DFT results

Calculations on CsRb3S2 (P-4m2) with WC yield an incompressibility of 17 GPa. With DFT-PBEsol, we obtain for CrPd2Zn (Fmmm) an incompressibility of 161 GPa. With TM, we obtain for Co2GeSi2 (P-3m1) a formation enthalpy of -0.4 eV/atom. Calculations on HfO8SiSn2 (Cmmm) with DFT-PBEsol yield an average electron effective mass of 0.29 m_0. Calculations on CoNNi2Pd (P4/mmm) with DFT-HSE06 (remark: not the ground state) yield a largest atomic spin magnetic moment of 2.435 μB. With PET-MAD-S 1.6 (machine-learned potential), we obtain for Ag2CaGa4 (I4/mmm) a formation enthalpy of -0.2 eV/atom. With DFT-PBEsol, we obtain for CN4Nb4W (P-6m2) a density of states within about 0.2 eV of the Fermi energy of 0.245 states/eV per atom, a G_VRH of 216.1 GPa, an E_VRH of 534.7 GPa, a C11 of 608.7 GPa, a C12 of 206.3 GPa and a C13 of 161.4 GPa. With PBEsol+DMFT, we obtain for Cu5Rh (P4/mmm) a largest paramagnetic-state d-shell local moment at long times of 0.201 μB, a largest instantaneous d-shell magnetic moment of 1.185 μB and a quasiparticle mass enhancement of 1.174.